| formula | symmetry | functional | calculated electronic band gap [eV] |
|---|---|---|---|
| hexagonal tantalum zinc aluminum nitride Ta4ZnAlN2 | P-6m2 | HSE06 | 0.00 |